{"formula": "monoclinic hafnium oxide", "case": "Al–Al defect pair (Al_Hf–Al_Hf), charge -1, spin 1/2, about C1 symmetry, nucleus: Al with 6 O at 1.87 to 2.03 Å, part of the defect, 1.92 Å from the atom with the most spin", "xc": "r²SCAN on HSE06 geometries", "remark": "this charge is never the stable one; the isotropic part lacks core polarization", "²⁷Al Fermi contact coupling A_iso [MHz]": -19.8, "²⁷Al anisotropic hyperfine constant b (A∥ = a + 2b) [MHz]": 0.85}
{"formula": "w-aluminum nitride", "case": "H–Li defect pair (H_i–Li_Al), charge +1, spin 1, about Cs symmetry, nucleus: Al with 4 N at 1.86 to 1.94 Å and 1 Li at 2.54 Å, 1.94 Å from the atom with the most spin, mean of 2 alike", "xc": "HSE06 hybrid DFT", "remark": "the ground state is unsure; the isotropic part lacks core polarization", "²⁷Al Fermi contact coupling A_iso [MHz]": -12.0, "²⁷Al anisotropic hyperfine constant b (A∥ = a + 2b) [MHz]": 0.96}
{"formula": "alpha-alumina", "case": "Cu–C defect pair (Cu_i–C_O), charge 0, spin 1/2, about C1 symmetry, nucleus: Al with 5 O at 1.87 to 2.04 Å and 1 C at 1.97 Å, 3.55 Å from the atom with the most spin", "xc": "PBEsol on HSE06 geometries", "remark": "the isotropic part lacks core polarization", "²⁷Al Fermi contact coupling A_iso [MHz]": 41.6, "²⁷Al anisotropic hyperfine constant b (A∥ = a + 2b) [MHz]": 3.67}
{"formula": "HfZrO4", "sg": "Pc", "case": "Al on Hf's site next to Sc on Hf's site, polar orthorhombic phase, Hf and Zr in alternate (001) planes, charge -1, spin 1/2, about C1 symmetry, nucleus: Al with 6 O at 1.91 to 2.01 Å, part of the defect, 1.91 Å from the atom with the most spin", "xc": "HSE06 hybrid DFT", "remark": "this charge is never the stable one; the isotropic part lacks core polarization", "²⁷Al Fermi contact coupling A_iso [MHz]": -29.9, "²⁷Al anisotropic hyperfine constant b (A∥ = a + 2b) [MHz]": 1.09}
{"formula": "rutile titanium dioxide", "case": "Ga–Al defect pair (Ga_Ti–Al_Ti), charge -1, spin 1/2, about C1 symmetry, nucleus: Al with 6 O at 1.86 to 1.96 Å, part of the defect, 1.96 Å from the atom with the most spin", "xc": "r²SCAN on HSE06 geometries", "remark": "this charge is never the stable one; the isotropic part lacks core polarization", "²⁷Al Fermi contact coupling A_iso [MHz]": -18.5, "²⁷Al anisotropic hyperfine constant b (A∥ = a + 2b) [MHz]": 0.84}